Q: What does DD-PBE0 on HSE06 geometries give for a defect pair of an Y substitutional on Al and a La substitutional on Al ($\mathrm{Y_{Al}}$–$\mathrm{La_{Al}}$) in alpha-aluminum oxide (charge +2, spin 1, about C1 symmetry, nucleus: O with 4 Al at 1.86 to 1.99 Å, 2.55 Å from the atom with the most spin)?
A: The isotropic hyperfine parameter a for ¹⁷O is -2.66 MHz, the anisotropic ¹⁷O hyperfine coupling constant b (A∥ = a + 2b) is -2.82 MHz, the quadrupolar coupling constant χ of oxygen-17 is 2.11 MHz and the Voronoi spin population of the atom is 0.029 electrons.

Q: What does HSE give for an Y substitutional on Hf ($\mathrm{Y_{Hf}}$) in polar orthorhombic hafnia [Pca2$_{1}$] (charge +1, spin 1, about C1 symmetry, nucleus: O with 3 Hf at 2.07 to 2.18 Å, 6.69 Å from the atom with the most spin) (remark: a lower, rearranged state exists; the defect's images may have set the spin's place; the electron may be partly the host's own)?
A: The isotropic hyperfine parameter a for ¹⁷O is -3.29 MHz, the anisotropic ¹⁷O hyperfine coupling constant b (A∥ = a + 2b) is -3.56 MHz, the quadrupolar coupling constant χ of oxygen-17 is 0.92 MHz, the asymmetry parameter η is 0.69, the Voronoi spin population of the atom is 0.040 electrons and the net s-electron spin within the atom's projector augmented-wave sphere is 0.001 electrons.